| crystal | space group | system | method | remark | lowest optical phonon at the zone centre (negative if imaginary) [cm⁻¹] |
|---|---|---|---|---|---|
| Mg4AuSn | I422 | - | HSE | - | 64.08 |
| LaAg4Si2 | I4/mmm | - | PET-OMat-S (machine-learned potential) | - | -50.46 |
| AuAlS2 | I4/mcm | on the lattice of InAlS2 | AM05 | - | -141.5 |
| Sr2BaBN3 | P4/mmm | - | GGA-PBEsol | doubtful: two programs disagree under PBEsol | 59.64 |